With r2SCAN, we obtain for selenium-site carbon in ordered Mg0.25Zn0.75Se (space group No. 215) (an ordered alloy) a nearest-neighbour distance dNN of C (neighbour: Se), charge +3 of 1.95 Å, a C displacement from the ideal lattice site, charge state +3 of 2.62 Å, a nearest-neighbour distance dNN of C (neighbour: Se), charge +1 of 1.97 Å, a C displacement from the ideal lattice site, charge state +1 of 1.29 Å, a nearest-neighbour distance dNN of C (neighbour: Zn), charge 0 of 2.01 Å and a C displacement from the ideal lattice site, charge state 0 of 0.13 Å.